Computed values

Calculations on Au substituting for Pd in Sc$_3$Pd$_2$Ni (P4/mmm, #123) (1 of 8 replaced) with r²SCAN+SOC yield a near-Fermi-level density of states (DOS, window half-width ≈ 0.4 eV) of 0.646 states/eV per atom.

Calculations on the Au$_3$In$_5$Sn(100) surface (Imm2, #44) (9.2 Å thick) with MACE-MPA-0 (machine-learned potential) yield a surface energy σ of 0.50 J m-2.

Calculations on RbKPt2O4 (Amm2) with DFT (PBEsol) (remark: without LO-TO splitting) yield a top zone-centre optical mode of 630 1/cm.

With DFT (PBEsol), we obtain for As substituting for Ti in BaTiO3 (Amm2) (1 in 6) a cell parameter a of 3.939 Å, a length of lattice vector b of 5.701 Å, a lattice parameter c of 5.733 Å, an avg. dopant–NN distance (6 neighbors) of 2.045 Å and a volumetric strain based on volume per atom of 1.489 %.

With hybrid DFT (HSE06), we obtain for the NbCoGe(010) surface (Pnma, #62) (3.7 Å thick) a near-Fermi-level density of states (DOS, window half-width ≈ 0.2 eV) of 0.623 states/eV per atom.

Calculations on ZnW$_8$N$_9$ (R3m, #160) (distant pair) with DFT (r2SCAN) (remark: doubtful: the average over energy may be far from the value at the Fermi level itself, and can even change the other way) yield a near-Fermi-level density of states (DOS, window half-width ≈ 0.4 eV) of 0.419 states/eV per atom.

Calculations on the SrCaSn(110) surface (F$\bar{4}$3m, #216) (16.3 Å thick) with hybrid DFT (HSE06) yield an IP of 3.42 eV.

With DFT (r2SCAN), we obtain for a neutral Se vacancy defect in a sheet of Hf$_2$TaSe$_6$ (36-atom supercell) a geometric thickness (center to center of the outermost atoms) of 3.417 Å, an average outward relaxation of the first-neighbor shell around the defect of 0.426 Å and a largest atomic shift in the host crystal of 0.494 Å.

Calculations on VNi$_2$Al (Fm$\bar{3}$m, #225) with GAM yield a near-Fermi-level density of states (DOS, window half-width ≈ 0.4 eV) of 1.152 states/eV per atom.

With DFT (r2SCAN), we obtain for As substituting for Sn in LaIrSn (P31m, #157) (1 of 9 replaced) a near-Fermi-level density of states (DOS, window half-width ≈ 0.4 eV) of 0.510 states/eV per atom.

Calculations on PtAu (Cmmm, #65) with DFT (r2SCAN) yield a cell parameter a of 2.786 Å, a length of lattice vector b of 4.848 Å, a lattice parameter c of 4.884 Å, a crystallographic density D$_x$ of 19.74 g/cm3, a mean distance to the closest neighbouring atom of 2.786 Å and a shortest interatomic distance d$_{min}$ of 2.786 Å.

With HSE12s, we obtain for Ba2TlNbO6 (C2/m) a calculated largest E$_g$ near the Fermi energy of 3.807 eV and a calculated occupied-unoccupied gap of 3.807 eV.